Calculated properties

Task: estimate the SevenNet-l3i5 (machine-learned potential) result for NaBiF2Cl2 in P4mm (remark: without LO-TO splitting).
Answer: ω_max(Γ) 307 cm^-1

Q: What does PET-MAD-S 1.6 (machine-learned potential) give for Zr4W3N7 in C2/m, monoclinic (remark: without LO-TO splitting)?
A: The ω_max(Γ) is 620 cm^-1.

Task: estimate the DFT-LDA result for a two-dimensional (2D) nanosheet of BiSbTe3 (remark: without LO-TO splitting).
Answer: ω_max(Γ) 173 cm^-1

Q: What does PET-MAD-S 1.6 (machine-learned potential) give for BeCd2HgTe4 in Pm, monoclinic (remark: without LO-TO splitting)?
A: The ω_max(Γ) is 421 cm^-1.

Task: estimate the DFT (PBE) result for AlGaCO in R3m, rhombohedral (at p = 10 GPa) (remark: without LO-TO splitting).
Answer: ω_max(Γ) 739 cm^-1

Q: What does PBE+D3(BJ) give for Ga2TeSe in R3m (-1.5% biaxial strain in the (0001) plane) (remark: without LO-TO splitting)?
A: The ω_max(Γ) is 299 cm^-1.

Task: estimate the r2SCAN+rVV10 result for HfPtS2Se2 in Pm, monoclinic (-3% uniaxial strain parallel to [010]) (remark: without LO-TO splitting).
Answer: ω_max(Γ) 343 cm^-1

Q: What does SevenNet-0 (machine-learned potential) give for AuBO2 in P3m1, trigonal (remark: without LO-TO splitting)?
A: The ω_max(Γ) is 1616 cm^-1.

Task: estimate the WC result for orthorhombic Ca2Si (-3% uniaxial strain parallel to [010]) (remark: without LO-TO splitting).
Answer: ω_max(Γ) 269 cm^-1

Task: estimate the MACE-MPA-0 (machine-learned potential) result for Al8P2Bi3Sb3 in P3m1 (remark: without LO-TO splitting).
Answer: ω_max(Γ) 390 cm^-1

Task: estimate the PET-OMAD-S (machine-learned potential) result for Mo3InTe3 in P63/m, hexagonal (+2% uniaxial strain parallel to [11-20]) (remark: without LO-TO splitting).
Answer: ω_max(Γ) 267 cm^-1

Task: estimate the SevenNet-0 (machine-learned potential) result for P2TeSe in R-3m (remark: without LO-TO splitting).
Answer: ω_max(Γ) 230 cm^-1

Task: estimate the MACE-MPA-0 (machine-learned potential) result for B2 LiAu (remark: without LO-TO splitting).
Answer: ω_max(Γ) 307 cm^-1

Q: What does vdW-DF-C09 give for marcasite-type RuSb2 (-1.2% (001) biaxial strain) (remark: without LO-TO splitting)?
A: The ω_max(Γ) is 260 cm^-1.

Q: What does Stillinger-Weber (force field) give for wurtzite CdSe (+3% axial strain along [0001] at fixed cross-section) (remark: without LO-TO splitting)?
A: The ω_max(Γ) is 253 cm^-1.

Q: What does r2SCAN meta-GGA give for SnSiC2 in P63mc (remark: without LO-TO splitting)?
A: The ω_max(Γ) is 894 cm^-1.